Compound  Space group  Case  Theory  Remark  Result  measured
MnRu3Al2  P4/mmm  -  PBEsol  not the ground state; doubtful  magnetocrystalline anisotropy per atom (positive favours an easy axis over an easy plane) 0.000 meV atom⁻¹; magnetocrystalline anisotropy energy density (positive for an easy axis) 0.006 MJ/m³  -
sodium aluminum double tungstate (NaAlW2O8)  P-3m1  -  PET-OMAD-S (machine-learned potential)  -  cell volume per atom 14 A^3/atom  -
InGa2TeSe2  P3m1  -1% isotropic strain within the (0001) plane  vdW-DF2  -  calculated smallest direct gap 0.304 eV  -
Ta2V3Rh  R-3m  -  HSE06  -  incompressibility 242 GPa  -
rhombohedral BiFeO3  R3c  +3.6% shear strain between [1-100] and [11-20]  PBEsol  -  magnetic moment per atom 0.0 Bohr magnetons per atom  BiFeO3 (perovskite): saturation moment per atom = 0.01 μB (in a saturating field, 5 K, weak ferromagnetism of canted antiferromagnet, epitaxial film, SQUID magnetometry)
Y2NiZnO6  C2/m  -  PBEsol  -  electron band mass 1.66 m_0  -
Sb3Se3O  P63/m  -  PBEsol  -  heat of formation -0.4 eV per atom  -
WNi7  P-6m2  -  HSE06  doubtful: a missing or small moment may come from starting with too little spin, or none  heat of formation 0.2 eV per atom  -